Simulation summary

the fcc Ir Σ3(111)[1-10] symmetric tilt GB (coherent twin) with Mo solute (replacing Ir, 1.3 solute atoms per nm²) was studied in LAK + Landauer transport (remark: the same calculation in r2SCAN missed its lab check on pure metals' clean boundaries; may not be converged), where its Δγ_GB (specific resistance change from the clean GB) equals 0.0699 fΩ m², its ASR (area-specific resistance) equals 0.170 fΩ m², its ⟨R⟩, average electron reflection probability equals 24.0 % and its Landauer conductance divided by cross-sectional area equals 1.415 ×10¹⁵ S/m².